Calculated properties

FeCoPd4Ni5 in Cm
functional: SevenNet-0 (machine-learned potential)
atomic volume: 12.7 Å³ per atom

ScRhPtSn in I-4m2, (110)-plane biaxial strain: +4.5%
functional: PET-OMAD-S (machine-learned potential)
atomic volume: 17.6 Å³ per atom

Sn2Hg2ZnSe5 in I-4m2
functional: DFT-PBEsol
atomic volume: 30.5 Å³ per atom

RuPN in P2_1/c
functional: PET-OMat-S (machine-learned potential)
atomic volume: 11.8 Å³ per atom